r²SCAN+rVV10 gives VReS4 (Pnma) a net magnetic moment of 0.00 μB/atom. r²SCAN+rVV10 gives Ga2Mg3Sb2TeSe2 (Imm2) a net magnetic moment of 0.00 μB/atom. DFT (r2SCAN) predicts that Ga6Rh (Ccce) has a net magnetic moment of 0.00 μB/atom. DFT (r2SCAN) gives TaInBa2S6 (P2_1/c) a net magnetic moment of 0.00 μB/atom. DFT (r2SCAN) gives Ba2MgO3 (C2/c) a net magnetic moment of 0.00 μB/atom. r²SCANh predicts that MgGaCN3 (P3m1) has a net magnetic moment of 0.00 μB/atom. r²SCAN+rVV10 gives KSbSeS (P1) a net magnetic moment of 0.00 μB/atom. DFT (r2SCAN) gives Zn3Au2La (P6/mmm) a net magnetic moment of 0.00 μB/atom. HSE06+D3 gives Pd3P4S2 (P21/c) a net magnetic moment of 0.00 μB/atom. r²SCAN+U gives MnBeO2 (I-42d) a net magnetic moment of 0.00 μB/atom. DFT (r2SCAN) predicts that Y5C3 (R-3m) (remark: the magnetic order is undecided) has a net magnetic moment of 0.16 μB/atom. r²SCAN+rVV10 gives Ba2AgScO4 (P4/mmm) a net magnetic moment of 0.00 μB/atom. r²SCAN+rVV10 predicts that PdS2 (C2/c) has a net magnetic moment of 0.00 μB/atom. DFT (r2SCAN) gives Cu6YSi2 (P4/mmm) a net magnetic moment of 0.00 μB/atom. DFT (r2SCAN) predicts that Fe2GeN3 (Cmc2_1) has a net magnetic moment of 0.00 μB/atom. hybrid DFT (HSE06) gives ordered Ge0.5Si0.5B3 (Imma) a net magnetic moment of 0.00 μB/atom.